additional Ar atom in a-MoN, average over structural realizations, tunnelling omitted / RPBE + harmonic transition-state theory on rescaled r²SCAN geometries and vibrations (remark: not checked against measurements; the glass itself settled at a site, which makes this unsure; a saddle's energy may be too low, if the glass itself settled; a most stable site has a host atom moved to another place, and a lower one may have been missed; leaves out a cell with no converged saddle; for H in metallic glasses such barriers are mostly above the measured ones; a learned potential made the glass; may be off by several orders of magnitude) / common logarithm of the diffusion coefficient D (m² s⁻¹) at 25 °C: -86.9 / common logarithm of the diffusion coefficient D (m² s⁻¹) at 100 °C: -71.0 / common logarithm of the diffusion coefficient D (m² s⁻¹) at 400 °C: -42.9
W (Pm-3n), Cl migration by the interstitial mechanism / RPBE + harmonic transition-state theory on rescaled r²SCAN geometries and vibrations (remark: not checked against measurements; most of the impurity would be trapped at vacancies, so a measured diffusivity would be lower) / log₁₀[D(100 °C)/(m² s⁻¹)]: -19.1 / log₁₀[D(400 °C)/(m² s⁻¹)]: -13.2 / log₁₀[D(800 °C)/(m² s⁻¹)]: -10.5 / apparent activation energy of the diffusion coefficient at 400 °C: 0.98 eV / log10 D0 (D0 in m²/s, T = 400 °C): -5.9
HfN (Fm-3m), C migration by the interstitial mechanism, at rest C takes a site of N and pushes that atom out / RPBE + harmonic transition-state theory on rescaled r²SCAN geometries and vibrations (remark: not checked against measurements; most of the impurity would be trapped at vacancies, so a measured diffusivity would be lower; reaching this path from the most stable site may cost more) / log₁₀[D(100 °C)/(m² s⁻¹)]: -37.7 / log₁₀[D(400 °C)/(m² s⁻¹)]: -24.0 / log₁₀[D(800 °C)/(m² s⁻¹)]: -17.7 / apparent activation energy of the diffusion coefficient at 400 °C: 2.26 eV / log10 D0 (D0 in m²/s, T = 400 °C): -7.1
additional S atom in a-Ti35Si22N43, average over structural realizations, tunnelling omitted / PBEsol + harmonic transition-state theory on rescaled r²SCAN geometries and vibrations (remark: not checked against measurements; a site's energy may be too low, if the glass itself settled; a most stable site has a host atom moved to another place, and a lower one may have been missed; mostly host atoms move at a saddle, so the prefactor is poor; the glass itself settled at a site, which makes this unsure; the glass itself settled at a saddle, which makes this unsure; for H in metallic glasses such barriers are mostly above the measured ones; a learned potential made the glass; may be off by several orders of magnitude) / common logarithm of the diffusion coefficient D (m² s⁻¹) at 25 °C: -63.0 / common logarithm of the diffusion coefficient D (m² s⁻¹) at 100 °C: -51.8 / common logarithm of the diffusion coefficient D (m² s⁻¹) at 400 °C: -31.8
WSi2 (I4/mmm), interstitial F (F_i) diffusion, slowest axis ∥ [001] / PBEsol + harmonic transition-state theory on rescaled r²SCAN geometries and vibrations (remark: not checked against measurements; most of the impurity would be trapped at vacancies, so a measured diffusivity would be lower) / log₁₀[D(100 °C)/(m² s⁻¹)]: -12.7 / log₁₀[D(400 °C)/(m² s⁻¹)]: -9.9 / log₁₀[D(800 °C)/(m² s⁻¹)]: -8.7 / apparent activation energy of the diffusion coefficient at 400 °C: 0.45 eV / log10 D0 (D0 in m²/s, T = 400 °C): -6.6
Pd2Si (P-62m), interstitial He (He_i) diffusion, highest-D direction, (001) in-plane / PBEsol + harmonic transition-state theory on rescaled r²SCAN geometries and vibrations (remark: not checked against measurements) / log₁₀[D(100 °C)/(m² s⁻¹)]: -26.9 / log₁₀[D(400 °C)/(m² s⁻¹)]: -17.7 / log₁₀[D(800 °C)/(m² s⁻¹)]: -13.4 / apparent activation energy of the diffusion coefficient at 400 °C: 1.52 eV / log10 D0 (D0 in m²/s, T = 400 °C): -6.3
an extra Br atom in amorphous Ta2N, mean over cells, no tunneling / RPBE + harmonic transition-state theory on rescaled r²SCAN geometries and vibrations (remark: not checked against measurements; a cell of the glass isn't fully settled; the settled glass's own saddles weren't calculated, which makes the barrier unsure; a most stable site has a host atom moved to another place, and a lower one may have been missed; mostly host atoms move at a saddle, so the prefactor is poor; an unconverged hop may be higher; a site's energy may be too low, if the glass itself settled; for H in metallic glasses such barriers are mostly above the measured ones; a learned potential made the glass; may be off by several orders of magnitude) / common logarithm of the diffusion coefficient D (m² s⁻¹) at 25 °C: -73.1 / common logarithm of the diffusion coefficient D (m² s⁻¹) at 100 °C: -59.9 / common logarithm of the diffusion coefficient D (m² s⁻¹) at 400 °C: -36.3
Ni3Al (Pm-3m), N migration by the interstitial mechanism / PBEsol + harmonic transition-state theory on rescaled r²SCAN geometries and vibrations (remark: not checked against measurements; run without spin, though r2SCAN would give the crystal moments) / log₁₀[D(100 °C)/(m² s⁻¹)]: -38.7 / log₁₀[D(400 °C)/(m² s⁻¹)]: -23.7 / log₁₀[D(800 °C)/(m² s⁻¹)]: -16.8 / apparent activation energy of the diffusion coefficient at 400 °C: 2.49 eV / log10 D0 (D0 in m²/s, T = 400 °C): -5.1